Calculated properties

Within DFT (r2SCAN), Ru at the Σ7 (321)[-111] symmetric tilt grain boundary in bcc Mo (one solute atom per 0.93 nm²) (remark: this method missed its lab check) is found to have a segregation energy at the most stable site, relative to a substitutional site in bulk Mo (negative = favorable segregation) of -0.98 eV. Within DFT (r2SCAN), Cu segregant at the Ti-terminated Mo(110)/TiN(111) coincidence interface (substitution at the most open Mo site, coverage one solute per 0.98 nm², 14 and 13 surface cells matched, relative rotation 0.8°, TiN strained 0.2% and -2.7%) (remark: not checked against measurements; an idealized interface, with no sites tried inside the TiN) is found to have a solute segregation energy, referenced to a substitutional site in bulk Mo (negative values favour segregation) of -0.18 eV.